KSrCO3F (P-6m2), +0.75% uniaxial strain along [0001] by PET-MAD-S 1.6+D3(BJ) (machine-learned potential) => elastic strain energy 0.298 meV atom⁻¹, uniaxial stress σ (positive in tension) 0.797 GPa
AgYO2 (P63/mmc) by PBEsol => cell parameter a 3.488 Å, c-axis lattice parameter 12.25 Å, density 5.887 g/cm³, mean nearest-neighbor separation 2.090 Å, shortest bond length from Y to its first coordination sphere 2.262 Å, longest Y bond length in the first coordination shell 2.262 Å
Cd2Hg3ZnTe6 (P3m1), P3m1 order with 30% unlike pairs by HSE06 (remark: doubtful: it includes the strain energy of another functional's geometry) => total energy with respect to the P3m1 configuration with 20% unlike-atom pairs 0.527 meV atom⁻¹
CaFeGa9 (P63/mmc) by PBE => average volume per atom 18.2 Å³ per atom